Simulation summary

crystal, symmetry, system, functional, remark, result
Ir3InB, "Pm-3m, cubic", iridium-193 Mössbauer spectra, r2SCAN, -, quadrupolar splitting for Ir -2.07 mm/s; main component Vzz of the EFG tensor at Ir -13.4 ×10²¹ V/m²; EFG asymmetry parameter η at the Ir site 0.00
diamond-cubic Ge, Fd-3m, Ru on Ge's site, HSE06, further charges may be stable, transition level ε(0/−1) measured from the VBM 0.57 eV; transition level ε(0/−1) measured down from the CBM 0.20 eV
La2Co3Sn, R-3m, -, r2SCAN+SOC, -, magneto-crystalline anisotropy energy density K_MCA -0.86 MJ/m³; magnetocrystalline anisotropy (MCA) -0.22 meV per magnetic atom
Cu2B2SeS3, C2, Ho on Cu's site, HSE06, further charges may be stable; 4f levels left out, transition level ε(+2/0) measured from the VBM 1.46 eV; transition level ε(+2/0) measured down from the CBM 1.11 eV
Ca2IrPtZn, "Imm2, orthorhombic", iridium-193 Mössbauer spectra, r2SCAN, -, quadrupolar splitting for Ir -5.10 mm/s; main component Vzz of the EFG tensor at Ir -31.9 ×10²¹ V/m²; EFG asymmetry parameter η at the Ir site 0.48
Ba4Bi2O, I4mm, O vacancy, DD-RSH-CAM, further charges may be stable, transition level ε(+2/+1) measured from the VBM 0.16 eV; transition level ε(+2/+1) measured down from the CBM 0.96 eV
Sr2BiV3O11, "P-1, triclinic", "Mo replacing vanadium (Mo_V), site 2i at 0.14 0.11 0.84, in the growth that favours it most", r2SCAN with HSE06 band edges, further charges may be stable, "formation energy (charge +1, Fermi level at VBM) -2.12 eV"
cubic GeTe (110)/tetragonal ZnGeAs2 (101) heterojunction, -, -, r2SCAN+rVV10 with HSE06 band edges, this method missed its lab check, VBO (film − the substrate) 0.37 eV; CBO (film − the substrate) -0.39 eV
IrPd2Pt, "P4mm, tetragonal", -, r2SCAN+SOC, -, magneto-crystalline anisotropy energy density K_MCA 3.47 MJ/m³; magnetocrystalline anisotropy (MCA) 1.3 meV per magnetic atom; magnetocrystalline anisotropy field μ₀H_A 33 T; magnetic hardness parameter √(K/(μ₀M_s²)) 7.92; BH_max limit 14 kJ/m³
As2Te2S, R-3m, electrons, HSE06+SOC, -, maximum power factor divided by relaxation time at 600 K 64 ×10¹⁰ W/(m K² s); maximum power factor divided by relaxation time at 900 K 120 ×10¹⁰ W/(m K² s)
Y6IO12, "R-3, rhombohedral", -, HSE06, -, calculated bandgap energy 1.34 eV
Sr2Pd3PtBi4, P-4m2, -, r2SCAN+rVV10, -, main component Vzz of the EFG tensor at Pt 1.85 ×10²¹ V/m²; EFG asymmetry parameter η at the Pt site 0.00